Calculated properties

transition-state theory on rev-vdW-DF2//r2SCAN+rVV10 predicts that the reaction O-H* + Ru(PhEt)(Et-chd) → O-Ru(PhEt)(Et-chd·H)* (Ru(PhEt)(Et-chd) = (1-ethyl-1,4-cyclohexadiene)(ethylbenzene)ruthenium) at a full inhibitor layer of butylphosphonic acid (bound by BuPO3H2 + OH* → PC4H10O3* + H2O; 3.4 per nm²) on amorphous SiO2 with 4.1 OH/nm² (1.45 nm² cell, gas at 10 Pa) (remark: not checked against measurements; a structure isn't fully relaxed; from a constrained structure, not a true saddle; one patch of a glass that a learned potential made; the final products' energy is unknown; the slab has a lower form; with estimated vibrations) has a log10 of the net rate per site in s⁻¹, ignoring competing reactions (150 °C) of -74.2, a log10 of the net rate per site in s⁻¹, ignoring competing reactions (250 °C) of -60.4 and a log10 of the net rate per site in s⁻¹, ignoring competing reactions (350 °C) of -51.1.

PBEsol ΔSCF on r2SCAN+rVV10 geometries gives a Hf atom (bonded to 4 Br, and to 2 O of the surface) of intact adsorbed HfBr4 on hydroxylated monoclinic HfO2 (-111) facet with 2.3 terminal OH and 2.3 μ-OH groups per nm² (coverage 0.76 per nm²) (remark: its lab check passed, but had no case like this; at best metastable, as a reacted form is lower; a bond of the surface opens; less sure for a transition metal in a compound) a core-level Hf 4f7/2 binding-energy shift (relative to the substrate's own line) of 0.72 eV.

scalar-relativistic r2SCAN predicts that a pair of neutral Mg and Si atoms in vacuum (lowest electronic state found, spin-unrestricted) (remark: spin-contaminated, so the true ground state's may differ) has a net number of unpaired spins (0.35 Å apart) of 0.00, a net number of unpaired spins (0.4 Å apart) of 0.00, a net number of unpaired spins (0.45 Å apart) of 0.00, a net number of unpaired spins (0.5 Å apart) of 0.00, a net number of unpaired spins (2.2 Å apart) of 2 and a net number of unpaired spins (2.4 Å apart) of 2.

PBEsol (partly with r2SCAN force constants) + T-matrix and Boltzmann transport predicts that Mo_B in c-boron nitride (charge +1, 2 unpaired electrons, no free-carrier scattering) (remark: the same calculation in r2SCAN missed its lab check on dopants that give free carriers; the defect's scattering is probably a little low; leaves out scattering by the defect's spin or reorientation; from a small supercell, whose images affect the defect strongly) has a threshold defect concentration (lowering the lattice thermal conductivity at 300 K by 10%) of 3.4e+18 cm⁻³ and a threshold defect concentration (lowering the lattice thermal conductivity at 300 K by 50%) of 5.3e+19 cm⁻³.

r2SCAN on HSE06 geometries gives a nearest-neighbor Ge_Si–N_i pair in c-silicon (charge 0, spin 1/2, about Cs symmetry, nucleus: Si with 4 Si at 2.37 to 2.46 Å, 3.31 Å from the atom with the most spin) (remark: the isotropic part lacks core polarization) an isotropic ²⁹Si hyperfine coupling a of -87.1 MHz and an axial ²⁹Si hyperfine coupling b (A∥ = a + 2b) of 4.24 MHz.

r2SCAN+rVV10 gives an unsupported (010) nanosheet comprising 7 cationic layers of m-ZrO2 (P21/c) (bare) (remark: not checked against measurements) an effective coordination number in cation layer 1 (counted from the surface, mean of both faces) of 5.2, an effective coordination number in cation layer 2 (counted from the surface, mean of both faces) of 6.5, an effective coordination number in cation layer 3 (counted from the surface, mean of both faces) of 6.6 and an effective coordination number in cation layer 4 (counted from the surface, mean of both faces) of 6.8.

r2SCAN predicts that an In atom (neighbours O at 2.05, 2.15, 2.16, 2.26, 2.26 and 2.29 Å; nearest metal Ga at 3.04 Å; 4.52 Å from the defect) at an O vacancy (charge +1; the missing O was bonded to 1 In, 1 Ga and 1 Zn; nearest metals Ga at 1.8 Å, In at 2.1 Å, Zn at 2.7 Å, Zn at 3.0 Å and Ga at 3.4 Å) in a-InGaZnO4 (remark: a learned potential made the glass; this form is never the stable one in HSE06) has a net s spin on the atom (in its PAW sphere) of 0.002 electrons, a net p spin on the atom (in its PAW sphere) of 0.000 electrons and a net d spin on the atom (in its PAW sphere) of 0.000 electrons.

HSE06 on r2SCAN geometries gives an O atom (bonded to 4 In; 3.77 Å from the defect) at interstitial H (charge -1; as H on metal; nearest metals Zn at 1.7 Å, Zn at 1.8 Å, In at 2.8 Å, Zn at 2.9 Å and Zn at 3.1 Å) in indium zinc oxide (amorphous, 1 In per 1 Zn) (remark: such values missed their lab check; a learned potential made the glass; usually not the lowest form at this charge) a quadrupole coupling C_Q of ¹⁷O of 1.47 MHz.

PBEsol gives polar o-HfO2 with 3.12% of the cations replaced by Be and 1.56% of the O sites left vacant as compensation ((001) film at -2% biaxial strain, one quasi-random Hf31BeO63 cell, single domain, axis 1 the long one and 3 along the polarization as counted from fluorite) (remark: not checked against measurements) an elastic constant C11 of 423 GPa, an elastic constant C22 of 382 GPa, an elastic constant C33 of 396 GPa, an elastic constant C23 of 138 GPa, an elastic constant C13 of 139 GPa and an elastic constant C12 of 190 GPa.

B2GP-PLYP-D3(BJ)//ωB97X-D3(BJ) predicts that gaseous W(CO)(NH3) (name: ammine(carbonyl)tungsten) (remark: the triplet is spin-contaminated, so the true gap may differ much) has an electronic energy of the triplet relative to the quintet of 0.39 eV.

LAK on r2SCAN geometries predicts that an In atom (bonded to 5 O; 3.51 Å from the defect) at an O vacancy (charge 0; the missing O was bonded to 2 In, 1 Ga and 1 Zn; nearest metals Ga at 1.3 Å, In at 2.0 Å, In at 2.4 Å, Zn at 2.5 Å and In at 3.5 Å) in amorphous indium gallium zinc oxide with an atomic ratio of In:Ga:Zn = 4:1:1 (remark: such values missed their lab check, which had only other elements; a learned potential made the glass) has a quadrupole coupling C_Q of ¹¹⁵In of -188 MHz.

RPBE ΔSCF on r2SCAN+rVV10 geometries gives a C atom (in C11H24HfN3, which has no bond to the surface; bonded to 3 H and N; 3.9 Å above the adsorbate-free surface's top heavy atom) of reacted HfCp(NMe2)3 (turned into C11H24HfN3 (with H from the slab, with no bond to the surface)) on H_fcc/Ru(0001) at θ_H = 1 (coverage 0.99 per nm²) (remark: not checked against measurements; other products may be lower; the hole is probably overscreened in this small cell; a charge-transfer final state, so the main line may lie higher) a core-level C 1s binding-energy shift (relative to C bonded to 3 H and N in gaseous HfCp(NMe2)3, after adding the adsorbate-free surface's work function) of 0.55 eV.

r2SCAN gives substitutional Ta at the Ru site of the Σ5 (310)[001] symmetric tilt grain boundary in CsCl-type RuAl (substituting on the most compressed Ru site, one solute atom per 0.84 nm²) (remark: not checked against measurements) a segregation energy from a substitutional site in bulk RuAl (negative if bound) of 1.09 eV.

PBEsol ΔSCF on HSE06 geometries predicts that a Si atom (bonded to 3 O at 1.60 to 1.62 Å and 1 Cl at 2.03 Å; bonded to the added Cl; 3.2 Å into the amorphous SiO2 from the interface) at a Si dangling bond (backed by three O) with added Cl (charge 0; 2.9 Å into the amorphous SiO2 from the interface) in a stack of SiO2/Si(001) (remark: atoms' shifts narrowly missed their lab check; one small model of the interface; the frozen core made Si's shifts 12% too large in test molecules; includes this model's interface dipole) has a core-level Si 2p binding-energy shift (relative to the mean line inside the Si without the defect) of 3.87 eV, an initial-state part of the Si 2p shift (relative to the mean line inside the Si without the defect) of 1.86 eV and a final-state (screening) part of the Si 2p shift (relative to the mean line inside the Si without the defect) of 2.01 eV.

optB88-vdW//r2SCAN+rVV10 gives the reaction [C5H7O2]* + HfCl4 → Cl* + [C5H7O2]HfCl3* at a full inhibitor layer of acetylacetone (enol) (bound by Hacac + OH* → C5H7O2* + H2O; 2.8 per nm²) on native oxide of Co metal (wurtzite CoO(0001) model, 5.7 bridging OH groups per nm²) (1.40 nm² cell) (remark: not checked against measurements; from a constrained structure, not a true saddle; this method nearly closes the oxide's gap) a transition-state energy (relative to the separated reactants) of -1.48 eV and an activation barrier (from the adsorbed state) of 0.68 eV.

LAK + Boltzmann transport with a constant relaxation time predicts that Mo2GaC MAX phase [P63/mmc] (r2SCAN structure) (remark: the same calculation in r2SCAN missed its lab check on Hall coefficients for a constant mean free path; the mean Hall coefficient's sign depends on the scattering that is assumed; so anisotropic that a polycrystal's value can lie far from the mean) has an ordinary weak-field Hall coefficient at 295 K (negative if electron-like) (field along a) of -0.398 ×10⁻¹⁰ m³/C, an ordinary weak-field Hall coefficient at 295 K (negative if electron-like) (field along c) of 0.456 ×10⁻¹⁰ m³/C and an ordinary weak-field Hall coefficient at 295 K (negative if electron-like) (averaged over directions) of -0.114 ×10⁻¹⁰ m³/C.